Simulation summary

compound  symmetry  case  functional  remark  result
Rb$_{4}$IrO$_{4}$ (rubidium iridium oxide)  C2/m, #12  -  DFT (r2SCAN)  doubtful  harmonic average of the effective mass of holes over crystal directions 7.487 m0
GaB4As5  Imm2  -  r²SCAN-L  doubtful  harmonic average of the effective mass of holes over crystal directions 0.257 m0
ordered YTa$_{0.5}$Nb$_{0.5}$Si  P-4m2, #115  neutral native Ta interstitial, 24 atoms per supercell, pure elements as reference  MACE-MPA-0 (machine-learned potential)  -  energy of formation 4.25 eV
SrCu2Se2  P-3m1  (11-20) surface, 6.2 Å film  hybrid DFT (HSE06)  -  electron affinity 2.41 eV
TiSi$_{2}$ (titanium disilicide)  P3$_{2}$12, #153  Sn atom occupying a Ti lattice site, 1 in every 9 substituted  PET-MAD-S 1.6 (machine-learned potential)  -  substitutional energy 4.50 eV
intermetallic AgPd$_{5}$Al$_{9}$  R3, #146  -  HSE03+SOC  -  theoretical band-gap energy 0.00 eV
ordered Hf$_{0.5}$Ti$_{0.5}$GeSe$_{4}$  I-4, #82  -  DFT (PBEsol)  -  DOS near E$_{F}$ (about ±0.4 eV) 0.316 states/eV per atom; energy relative to the composition-weighted average of HfGeSe$_{4}$ and TiGeSe$_{4}$ in their I41/a forms 3.677 meV per atom
In$_{3}$Al$_{3}$PAs$_{5}$  Pm, #6  Si atom occupying an As lattice site (site 3 of 5), 1 in every 10 substituted  hybrid DFT (HSE06)  doubtful  theoretical widest gap in the density of states around E$_{F}$ 1.031 eV; M$_{tot}$ per cell 0.000 μ_B; highest spin magnetic moment among all atomic sites 0.000 μ_B